Computed values

AM05 run on AuHgPb8 [C222], in the unit cell of AuHgSn8 finished: calculated electronic band gap = 0.00 eV